First-principles data

compound	space group	theory	result
Ca$_{5}$LaMg$_{6}$ intermetallic	Immm	r2SCAN	average atomic basin volume of calcium from Bader analysis 18.3 Å³; average atomic basin volume of lanthanum from Bader analysis 35.3 Å³; average atomic basin volume of magnesium from Bader analysis 41.8 Å³
Sr$_{2}$Zn$_{3}$AlSn$_{4}$ intermetallic	P$\bar{4}$m2	r2SCAN	average atomic basin volume of strontium from Bader analysis 20.9 Å³; average atomic basin volume of zinc from Bader analysis 19.7 Å³; average atomic basin volume of aluminum from Bader analysis 15.9 Å³; average atomic basin volume of tin from Bader analysis 32.7 Å³
Pd6Cu5Ag	Cmmm	r2SCAN	average atomic basin volume of palladium from Bader analysis 15.7 Å³; average atomic basin volume of copper from Bader analysis 11.2 Å³; average atomic basin volume of silver from Bader analysis 14.9 Å³
Ge$_{2}$OF$_{4}$	Cc	r2SCAN+rVV10	average atomic basin volume of germanium from Bader analysis 13.6 Å³; average atomic basin volume of oxygen from Bader analysis 17.6 Å³; average atomic basin volume of fluorine from Bader analysis 16.6 Å³
K2LiSbI6	R3	r2SCAN+rVV10	average atomic basin volume of potassium from Bader analysis 24.2 Å³; average atomic basin volume of lithium from Bader analysis 4.3 Å³; average atomic basin volume of antimony from Bader analysis 22.9 Å³; average atomic basin volume of iodine from Bader analysis 53.0 Å³
cesium lanthanum copper chloride (CsLaCuCl$_{5}$)	C2/c	r2SCAN+rVV10	average atomic basin volume of cesium from Bader analysis 38.9 Å³; average atomic basin volume of lanthanum from Bader analysis 20.9 Å³; average atomic basin volume of copper from Bader analysis 15.5 Å³; average atomic basin volume of chlorine from Bader analysis 34.9 Å³
MoSeI	F-43m	r2SCAN	average atomic basin volume of molybdenum from Bader analysis 14.8 Å³; average atomic basin volume of selenium from Bader analysis 25.9 Å³; average atomic basin volume of iodine from Bader analysis 34.0 Å³
ScHf$_{3}$Cu$_{2}$ intermetallic	P4mm	r2SCAN	average atomic basin volume of scandium from Bader analysis 12.8 Å³; average atomic basin volume of hafnium from Bader analysis 19.6 Å³; average atomic basin volume of copper from Bader analysis 19.7 Å³
YMg$_{4}$Au$_{5}$ intermetallic	P4/mmm	r2SCAN	average atomic basin volume of yttrium from Bader analysis 14.8 Å³; average atomic basin volume of magnesium from Bader analysis 5.8 Å³; average atomic basin volume of gold from Bader analysis 29.6 Å³
Hf2Pt2Sn	P4/mbm	r2SCAN	average atomic basin volume of hafnium from Bader analysis 13.2 Å³; average atomic basin volume of platinum from Bader analysis 23.3 Å³; average atomic basin volume of tin from Bader analysis 22.9 Å³
Y7C2Bi3	Cmmm	r2SCAN+rVV10	average atomic basin volume of yttrium from Bader analysis 17.8 Å³; average atomic basin volume of carbon from Bader analysis 18.9 Å³; average atomic basin volume of bismuth from Bader analysis 44.4 Å³
NaLaBe2H8	P-3	r2SCAN	average atomic basin volume of sodium from Bader analysis 10.2 Å³; average atomic basin volume of lanthanum from Bader analysis 20.1 Å³; average atomic basin volume of beryllium from Bader analysis 2.1 Å³; average atomic basin volume of hydrogen from Bader analysis 12.1 Å³
Ti6RhAs2	P-62m	r2SCAN	average atomic basin volume of titanium from Bader analysis 12.0 Å³; average atomic basin volume of rhodium from Bader analysis 24.9 Å³; average atomic basin volume of arsenic from Bader analysis 23.7 Å³
Y$_{4}$PTeS$_{2}$	P2/m	r2SCAN	average atomic basin volume of yttrium from Bader analysis 15.8 Å³; average atomic basin volume of phosphorus from Bader analysis 31.2 Å³; average atomic basin volume of tellurium from Bader analysis 37.3 Å³; average atomic basin volume of sulfur from Bader analysis 28.6 Å³
iron gallium oxide (Fe$_{2}$GaO$_{4}$)	C2/c	r2SCAN+U	average atomic basin volume of iron from Bader analysis 8.1 Å³; average atomic basin volume of gallium from Bader analysis 8.9 Å³; average atomic basin volume of oxygen from Bader analysis 12.3 Å³
Sb$_{4}$Te$_{3}$	R$\bar{3}$m	r2SCAN+rVV10	average atomic basin volume of antimony from Bader analysis 29.4 Å³; average atomic basin volume of tellurium from Bader analysis 35.8 Å³
NbNi$_{12}$Al$_{3}$ intermetallic	P4/mmm	r2SCAN	average atomic basin volume of niobium from Bader analysis 11.9 Å³; average atomic basin volume of nickel from Bader analysis 12.7 Å³; average atomic basin volume of aluminum from Bader analysis 5.2 Å³
δ-CaTeO$_{3}$	-	r2SCAN+rVV10	average atomic basin volume of calcium from Bader analysis 12.4 Å³; average atomic basin volume of tellurium from Bader analysis 20.8 Å³; average atomic basin volume of oxygen from Bader analysis 16.8 Å³
Th$_{2}$(BO$_{4}$)(PO$_{4}$)	P2$_{1}$/c	r2SCAN	average atomic basin volume of thorium from Bader analysis 17.0 Å³; average atomic basin volume of boron from Bader analysis 1.1 Å³; average atomic basin volume of phosphorus from Bader analysis 2.6 Å³; average atomic basin volume of oxygen from Bader analysis 12.3 Å³
Mn4AlSiC2	P-6m2	r2SCAN	average atomic basin volume of manganese from Bader analysis 10.1 Å³; average atomic basin volume of aluminum from Bader analysis 13.3 Å³; average atomic basin volume of silicon from Bader analysis 15.0 Å³; average atomic basin volume of carbon from Bader analysis 9.0 Å³
potassium cerium actinium selenide (K$_{3}$Ce$_{2}$AcSe$_{6}$)	C2/m	r2SCAN+rVV10	average atomic basin volume of potassium from Bader analysis 21.9 Å³; average atomic basin volume of cerium from Bader analysis 21.7 Å³; average atomic basin volume of actinium from Bader analysis 25.8 Å³; average atomic basin volume of selenium from Bader analysis 41.6 Å³
rubidium protactinium uranium telluride (Rb$_{3}$PaU$_{3}$Te$_{8}$)	R$\bar{3}$m	r2SCAN+rVV10	average atomic basin volume of rubidium from Bader analysis 30.4 Å³; average atomic basin volume of protactinium from Bader analysis 23.8 Å³; average atomic basin volume of uranium from Bader analysis 24.6 Å³; average atomic basin volume of tellurium from Bader analysis 50.5 Å³
KCu$_{2}$ICl$_{2}$	P2$_{1}$/m	r2SCAN+rVV10	average atomic basin volume of potassium from Bader analysis 21.1 Å³; average atomic basin volume of copper from Bader analysis 13.1 Å³; average atomic basin volume of iodine from Bader analysis 41.3 Å³; average atomic basin volume of chlorine from Bader analysis 29.0 Å³
YZnSn2	P4/nmm	r2SCAN	average atomic basin volume of yttrium from Bader analysis 16.8 Å³; average atomic basin volume of zinc from Bader analysis 17.8 Å³; average atomic basin volume of tin from Bader analysis 29.2 Å³
Mn$_{2}$FeSbO$_{6}$	P2$_{1}$/c	r2SCAN+U	average atomic basin volume of manganese from Bader analysis 10.0 Å³; average atomic basin volume of iron from Bader analysis 7.6 Å³; average atomic basin volume of antimony from Bader analysis 8.7 Å³; average atomic basin volume of oxygen from Bader analysis 12.0 Å³
Pd$_{8}$InGa$_{2}$ intermetallic	C2/m	r2SCAN	average atomic basin volume of palladium from Bader analysis 16.2 Å³; average atomic basin volume of indium from Bader analysis 15.1 Å³; average atomic basin volume of gallium from Bader analysis 11.3 Å³
sodium arsenide (Na$_{3}$As)	P6$_{3}$/mmc	r2SCAN	average atomic basin volume of sodium from Bader analysis 11.6 Å³; average atomic basin volume of arsenic from Bader analysis 63.9 Å³
praseodymium rhenium carbide (Pr$_{12}$Re$_{5}$C$_{15}$)	P$\bar{6}$2m	r2SCAN	average atomic basin volume of praseodymium from Bader analysis 20.2 Å³; average atomic basin volume of rhenium from Bader analysis 21.8 Å³; average atomic basin volume of carbon from Bader analysis 14.9 Å³
La8Ru3Rh	Cm	r2SCAN	average atomic basin volume of lanthanum from Bader analysis 35.9 Å³; average atomic basin volume of ruthenium from Bader analysis 34.2 Å³; average atomic basin volume of rhodium from Bader analysis 34.6 Å³
RbGeI3	Pnma	r2SCAN+rVV10	average atomic basin volume of rubidium from Bader analysis 29.0 Å³; average atomic basin volume of germanium from Bader analysis 19.8 Å³; average atomic basin volume of iodine from Bader analysis 47.1 Å³
tin sulfide (SnS)	R3m	r2SCAN+rVV10	average atomic basin volume of tin from Bader analysis 22.5 Å³; average atomic basin volume of sulfur from Bader analysis 26.6 Å³
calcium manganese nitride (Ca$_{2}$Mn$_{2}$N$_{3}$)	C2/m	r2SCAN	average atomic basin volume of calcium from Bader analysis 12.6 Å³; average atomic basin volume of manganese from Bader analysis 12.2 Å³; average atomic basin volume of nitrogen from Bader analysis 14.5 Å³